| compound | symmetry | system | method | remark | result |
|---|---|---|---|---|---|
| V0.25Pd0.75F3 | C2/c | random-alloy phase | r2SCAN+U | - | E_mix -6.9 meV per atom; alloy interaction parameter -0.146 eV per shared site; ρ 4.81 g/cm3; unit-cell volume increase over the Vegard value 1.0 % |
| Sn13Ir4Sr3 | Pm-3n | neutral iridium monovacancy (V_Ir), Ir-rich | DFT (r2SCAN) | Another defect let the crystal relax to a form that is 3 meV per atom lower, so the crystal may be unstable, though in a metal so small a gain may come from the sampling of k-points | defect formation energy 2.05 eV |
| θ-Al2O3 | - | V_O-mediated S_O diffusion, +2 charge state | hybrid DFT (HSE06) | - | migration energy barrier along the [0 1 0] direction 2.29 eV; max. ETS over solute jumps 1.40 eV |
| Ba0.75Sr0.25Cu2O2 | I41/amd | random alloy | DFT (r2SCAN) | - | E_mix 2.2 meV per atom; alloy interaction parameter 0.059 eV per shared site; ρ 5.90 g/cm3; unit-cell volume increase over the Vegard value 0.1 % |
| wurtzite AlN | - | hafnium-sulfur pair (Hf_Al–S_N) | hybrid DFT (HSE06) | - | (+2/+1) thermodynamic transition level above the valence band edge 3.81 eV; (+2/+1) thermodynamic transition level below the conduction band edge 1.79 eV; (+1/0) thermodynamic transition level above the valence band edge 4.61 eV; (+1/0) thermodynamic transition level below the conduction band edge 0.99 eV |
| CdZn7Se8 | F-43m | (210) surface, ending in 2 Se (out of 3 Se) over 4 Zn, from the bulk band edges | hybrid DFT (HSE06) | - | electron affinity χ 4.59 eV |
| ZnMg2Se2S | Cmc21 | magnesium-site aluminum (Al_Mg) | r2SCAN with HSE06 band edges | - | number of unpaired electrons in the +1 charge state 0.00; number of unpaired electrons in the 0 charge state 1; number of unpaired electrons in the -1 charge state 0.00 |
| YLa3O6 | R-3 | oxygen vacancy diffusion, ion charge: -2, path: the easiest | HSE06 on a learned potential's paths | - | diffusion energy barrier 0.77 eV |